Computed values

crystal  space group  case  theory  remark  result
monoclinic ZrO2  P21/c  Hg on Zr's site, net spin 0 μB at charge +2 and 1 μB at charge +1  HISS  such values missed their lab check  vertical emission energy for radiative electron capture at charge state +2 3.84 eV
hydroxylated hexagonal La2O3(0001), with 10.0 OH per nm²  -  C atom (in C6H16HfN2; bonded to 3 H and N; one of 2 alike) of the adsorbed product of the step O-H* + O-Hf(NEtMe)3* → (O)2Hf(NEtMe)2* + HNEtMe (earlier: Hf(NEtMe)4 binds at O-H and loses NEtMe as HNEtMe), coverage 0.83 per nm²  r2SCAN+rVV10  one of several forms of this termination; the surface is metastable, as it has a lower form; the product may have lower forms  bond distance R(C–H) 1.10 Å; bond distance R(C–N) 1.45 Å; Δz above the uppermost heavy atom of the adsorbate-free surface 2.4 Å
hydroxylated wurtzite ZnO(0001) slab carrying 5.6 bridging OH groups per square nanometer  -  band of the bend of OH bonded to three Zn (mixed with the bend of OH bonded to Mo and Zn; the lower in wavenumber of 2 such; one mode per cell) at the reacting site after the step O-H* + MoO2Cl2 → O-MoO2Cl* + HCl, simulation cell of 1.1 nm²  DFT (PBEsol)  such values missed their lab check in r2SCAN+rVV10; the slab has an unscreened polarization field; the product may have lower forms  harmonic frequency 489 cm-1
gas-phase reaction CuI + CH3 → Cu + CH3I  -  -  r2SCAN-D4//ωB97X-D3(BJ)  the same calculation in ωB97M-V missed its lab check on activation energies; the saddle lies below the separated products  activation enthalpy at 298 K relative to the separated reactants on the doublet surface 4.4 kJ mol⁻¹